Ga substituted at the W position in non-crystalline W50Si20N30, averaged over the different sites by RPBE on r2SCAN geometries (remark: not checked against measurements; a learned potential made the glass; some hops differ from the host atom's; only 2 sites gave a value; sites were chosen for an easy hop of the host's atom) -> binding energy to a neighbouring W vacancy (positive if they attract) 0.49 eV, activation energy of the vacancy hop relative to W's own (barrier difference less binding) -1.70 eV
Y substituted at the W position in non-crystalline Ni55W45, averaged over the different sites by DFT-r2SCAN (remark: not checked against measurements; a learned potential made the glass; only 1 site gave a value; sites were chosen for an easy hop of the host's atom) -> binding energy to a neighbouring W vacancy (positive if they attract) 0.98 eV
Ge substituted at the W position in non-crystalline W2C, averaged over the different sites by DFT-r2SCAN (remark: not checked against measurements; a learned potential made the glass; some hops differ from the host atom's; only 2 sites gave a value; sites were chosen for an easy hop of the host's atom) -> binding energy to a neighbouring W vacancy (positive if they attract) -0.67 eV, activation energy of the vacancy hop relative to W's own (barrier difference less binding) 0.09 eV
Nb on W's site in amorphous Ta40W35Si25, mean over sites by PBEsol on r2SCAN geometries (remark: not checked against measurements; a learned potential made the glass; only 2 sites gave a value; sites were chosen for an easy hop of the host's atom) -> binding energy to a neighbouring W vacancy (positive if they attract) 0.00 eV, barrier to hop into a neighbouring W vacancy 1.14 eV, activation energy of the vacancy hop relative to W's own (barrier difference less binding) -0.35 eV
P substituted at the W position in non-crystalline Ru46W28N26, averaged over the different sites by DFT-r2SCAN (remark: not checked against measurements; a learned potential made the glass; some hops differ from the host atom's; only 1 site gave a value; sites were chosen for an easy hop of the host's atom) -> binding energy to a neighbouring W vacancy (positive if they attract) 1.11 eV, activation energy of the vacancy hop relative to W's own (barrier difference less binding) 0.25 eV
Re substituted at the W position in non-crystalline W4N, averaged over the different sites by PBEsol on r2SCAN geometries (remark: not checked against measurements; a learned potential made the glass; some hops differ from the host atom's; sites were chosen for an easy hop of the host's atom) -> binding energy to a neighbouring W vacancy (positive if they attract) -0.05 eV, activation energy of the vacancy hop relative to W's own (barrier difference less binding) 0.31 eV